Calculated properties

KTaO3/KTa0.25Nb0.75O3 on GdScO3(001) by a dielectric-dependent hybrid + SOC => valence-band offset (KTaO3 minus KTa0.25Nb0.75O3) -0.151 eV, computed energy gap of KTaO3 3.798 eV, computed energy gap of KTa0.25Nb0.75O3 3.056 eV
InGaAs (In content 18.75%)/InGaP (In content 68.75%) heterostructure, pseudomorphic on In0.6875Ga0.3125P(001) by HSE06 + SOC => conduction-band offset (In0.6875Ga0.3125P minus In0.1875Ga0.8125As) 0.223 eV, valence-band offset (In0.1875Ga0.8125As minus In0.6875Ga0.3125P) 0.451 eV, computed energy gap of In0.1875Ga0.8125As 0.958 eV, computed energy gap of In0.6875Ga0.3125P 1.632 eV
C54-TiSi2(111)/Si(001) interface with Mo substituted for Ti, 1.12×10¹⁴ cm⁻² by DFT-r2SCAN (remark: an idealized interface; this method failed its lab check) => impurity segregation energy at the interface with respect to bulk TiSi2 (C54) -0.06 eV, change in n-type Schottky barrier height (doped − undoped) -0.02 eV
tetragonal ZrSiS(001)/tetragonal GeO2(100) by r²SCAN+rVV10 (remark: this method failed a lab check: work of separation) => work of separation (WoS) 0.27 J/m2
Sr0.6Si0.4O1.4 in contact with 4H-SiC by dielectric-dependent PBE0 (remark: a learned potential made the glass) => computed band gap of the dielectric 6.364 eV
Pd(111)/MnP-structured PtSi(011) interface by r²SCAN+rVV10 => interfacial distance 1.68 Å
P63/m Nb3Se4(10-10) on I-42m NiSi3P4(100) by r²SCAN+rVV10 => shortest interatomic distance across the interface 2.45 Å, interface dipole Δ -1.41 eV
film of FeCo2Ga on SiGe(001) by r²SCAN with HSE06 band edges (remark: this method failed its lab check) => n-type barrier height 0.71 eV, p-type barrier height 0.33 eV
R-3m RbHoS2(0001) on P6/mmm Li3N(10-10) by r²SCAN+rVV10 => work of separation (WoS) 0.21 J/m2, shortest interatomic distance across the interface 2.87 Å, interface dipole Δ -1.16 eV
TaN(10-11) (P-6m2)/rhombohedral SnSb2Te4(0001) by r²SCAN+rVV10 => shortest interatomic distance across the interface 2.73 Å, interface dipole Δ 0.22 eV
2D heterostructure MoSSe/PtSe2 by r²SCAN+rVV10 => interlayer binding energy 16.11 meV Å⁻², interlayer distance 3.51 Å, interface dipole Δ -0.077 eV
Pd(001)/wurtzite-structured AlN(10−10) interface by r²SCAN+rVV10 with HSE06 band edges => n-type barrier height 3.58 eV
P in place of Si at the interface of CaF2 on Si(111), 0.49×10¹⁴ per cm² by DFT-r2SCAN (remark: includes band bending; an idealized interface; this method failed its lab check) => electron potential energy step due to the dopant, CaF2 side minus Si side -0.24 eV
palmierite-type Ba3P2O8(0001)/hexagonal MoSe2(0001) by r²SCAN+rVV10 => work of separation (WoS) 0.32 J/m2, shortest interatomic distance across the interface 3.60 Å, interface dipole Δ -0.47 eV
GaSb/Al0.3125Ga0.6875As0.0625Sb0.9375 on GaSb(110) by HSE06 + SOC => conduction-band offset (Al0.3125Ga0.6875As0.0625Sb0.9375 minus GaSb) 0.178 eV, valence-band offset (GaSb minus Al0.3125Ga0.6875As0.0625Sb0.9375) 0.167 eV, computed energy gap of GaSb 0.593 eV, computed energy gap of Al0.3125Ga0.6875As0.0625Sb0.9375 0.939 eV
film of CrB on CdTe(110) by DFT-r2SCAN => interfacial energy σ 2.96 J/m2